Calculated properties

Formula, Space group, System, Functional, EA [eV]
Ag2CO3(001) slab, P21/m, film thickness 4.9 Å, PBEsol, 4.30